First-principles data

crystal; space group; system; experiment; method; remark; result
W4Mn; #87; -; -; PBEsol; without LO-TO splitting; highest phonon wavenumber at q = 0 (without LO–TO splitting) 222 1/cm
Ga2B5N6As; #8; substitutional Cd impurity at the Ga site (3-fold site), 1 in every 6 substituted; -; r2SCAN; -; computed maximum gap around the Fermi energy 0.428 eV
Nb4O5; #137; substitutional N impurity at the O site (site 1 of 2), 1 in every 20 substituted; -; r2SCAN; -; substitutional energy 2.89 eV
C15 TiCr2; -; substitutional Ca impurity at the Ti site, 1 in every 8 substituted; -; LDA; -; D(E) averaged from about 0.4 eV below to about 0.4 eV above EF 0.906 states/eV per atom
AlB2-type CrB2(11-20); -; 5.9-Å-thick slab; CrB2 (P6/mmm): work function 3.36 eV (probably effective work function, thermionic emission); r2SCAN+rVV10; -; work function 5.57 eV
ordered BaSi0.75Ge0.25N2; #81; -; -; HSE06; -; "strong optical absorption onset E_onset at 10 μm⁻¹ 4.098 eV; reflectance at 589 nm 15.41 %; n at 589 nm 2.292; extinction coefficient k at 589 nm 0.000; n at 193 nm 2.695; extinction coefficient k at 193 nm 0.960"
Ta2WMo6; #12; -; -; EAM (force field); -; mean atomic volume 16.1 A^3/atom
SrZn; -; slab cut parallel to the (001) plane, roughly 12 Å in thickness, outermost Zn sites occupied by Si; -; optB88-vdW; doubtful: the cells may differ in a second way, such as a distortion that only some of them made, so their differences needn't come from the stated change; work function 0.83 eV